Task: estimate the DFT-r2SCAN result for AgPdO(AsO₄) (space group C2/c, #15).
Answer: As 4p orbital occupancy per atom 1.2, normalized first moment of the occupied As 4p projected density of states about EF -6.70 eV, O 2p orbital occupancy per atom 4.9 and normalized first moment of the occupied O 2p projected density of states about EF -4.40 eV

Task: estimate the r²SCAN+rVV10 result for Y₇SbP₅ (space group Cmcm, #63).
Answer: Y 4d orbital occupancy per atom 2.0, Sb 5s orbital occupancy per atom 1.5, normalized first moment of the occupied Sb 5s projected density of states about EF -9.73 eV, Sb 5p orbital occupancy per atom 3.9, normalized first moment of the occupied Sb 5p projected density of states about EF -2.91 eV and P 3p orbital occupancy per atom 4.0